Calculated properties

## HfZr₂V₂N₅ (R3̄m)
PET-MAD-S 1.6 (machine-learned potential) results
elastic constant C44: 178.8 GPa
polycrystalline Poisson's ratio ν (Hill average): 0.266
longitudinal wave velocity of the polycrystalline aggregate: 7.199 km s⁻¹
polycrystalline transverse sound velocity: 4.066 km s⁻¹
Debye temperature from elastic wave velocities: 611.8 K

## Y₃Sc₂AlN₆ (P3m1)
PET-OMat-S (machine-learned potential) results
elastic constant C44: 110.9 GPa